According to r2SCAN+D3(BJ), Zn2SnSiN4 (I-4) (+2% biaxial strain in the (001) plane, other dimensions held) has a lowest ω<sub>opt</sub>(Γ) (< 0 if imaginary) of 160.1 1/cm, an ε<sub>∞</sub> (isotropic average) of 5.806 and an orientationally averaged refractive index in the long-wavelength limit of 2.410.
According to HSE06, γ′-trinickel aluminide (#221) ((110) biaxial strain, ε = +1.2%) has a lowest ω<sub>opt</sub>(Γ) (< 0 if imaginary) of 207.4 1/cm.
According to HSE06, HfNb<sub>2</sub>Mo (#123) (shear strain of +4.5% between the [001] and [100] directions) has a lowest ω<sub>opt</sub>(Γ) (< 0 if imaginary) of 105.2 1/cm.
According to PBEsol, MgY<sub>3</sub>N (#47) has a lowest ω<sub>opt</sub>(Γ) (< 0 if imaginary) of 106.1 1/cm, an electron-phonon coupling strength λ of 0.342 and an average distance an electron travels between collisions at 300 K of 5.105 nm.
According to r2SCAN, In<sub>3</sub>Al<sub>3</sub>P<sub>5</sub>As (#8) (keeping the In<sub>3</sub>Al<sub>3</sub>P<sub>5</sub>Sb lattice) has a lowest ω<sub>opt</sub>(Γ) (< 0 if imaginary) of 61.93 1/cm.
According to PBEsol, In2SnPb (I-4m2) (+1% uniaxial strain along [010]) has a lowest ω<sub>opt</sub>(Γ) (< 0 if imaginary) of 59.06 1/cm.
At the LDA level, CS2 (Pa-3) shows a lowest ω<sub>opt</sub>(Γ) (< 0 if imaginary) of 44.46 1/cm.
According to PBEsol, Pd4Ni (I4/mmm) (+2% uniaxial strain along [110], other dimensions held) has a lowest ω<sub>opt</sub>(Γ) (< 0 if imaginary) of 87.27 1/cm.
At the PBEsol level, K<sub>2</sub>NaIrH<sub>6</sub> (#225) ((110) biaxial strain, ε = +1.6%) shows a lowest ω<sub>opt</sub>(Γ) (< 0 if imaginary) of 110.9 1/cm, an ε<sub>∞</sub> (isotropic average) of 3.524 and an orientationally averaged refractive index in the long-wavelength limit of 1.877.
At the PET-OMat-S (machine-learned potential) level, NbNiGe (I4/mmm) shows a lowest ω<sub>opt</sub>(Γ) (< 0 if imaginary) of 117.2 1/cm.
According to PBEsol, ZrZnNi4 (F-43m) (at 2.5 GPa) has a lowest ω<sub>opt</sub>(Γ) (< 0 if imaginary) of 91.14 1/cm.
At the SevenNet-l3i5 (machine-learned potential) level, Er<sub>2</sub>BiS<sub>2</sub> (#139) (remark: doubtful: it relaxed to a cell whose proportions differ from the given one's by over 8%) shows a lowest ω<sub>opt</sub>(Γ) (< 0 if imaginary) of 43.35 1/cm.
According to revPBE0, PbSnTe<sub>2</sub> (#160) has a lowest ω<sub>opt</sub>(Γ) (< 0 if imaginary) of 35.94 1/cm.
At the PBEsol level, TlMgGaI<sub>2</sub>Br<sub>4</sub> (#5) shows a lowest ω<sub>opt</sub>(Γ) (< 0 if imaginary) of 27.73 1/cm, an ε<sub>∞</sub> (isotropic average) of 4.647 and an orientationally averaged refractive index in the long-wavelength limit of 2.156.
At the HSE06 level, lanthanum nickel borocarbide (#139) (keeping the LaIr<sub>2</sub>B<sub>2</sub>C lattice) shows a lowest ω<sub>opt</sub>(Γ) (< 0 if imaginary) of 114.6 1/cm.
According to CHGNet 0.3.0 (machine-learned potential), ordered GaSb<sub>0.75</sub>P<sub>0.25</sub> (#215) (-4.5% [111] uniaxial strain) has a lowest ω<sub>opt</sub>(Γ) (< 0 if imaginary) of 56.33 1/cm.